{"formula": "monoclinic Ru3CoNi2(010) surface", "sg": "Cm", "case": "5.2 Å thick", "xc": "GGA-PBEsol", "density of states within about 0.2 eV of the Fermi energy [states/eV per atom]": 1.521, "electron spin polarization in an energy window around EF [%]": 0.58, "largest atomic spin magnetic moment [Bohr magnetons]": 1.566}
{"formula": "tetragonal ZrTiSi(100) surface", "sg": "P4/nmm", "case": "9.4 Å thick", "xc": "BEEF-vdW", "density of states within about 0.2 eV of the Fermi energy [states/eV per atom]": 1.209}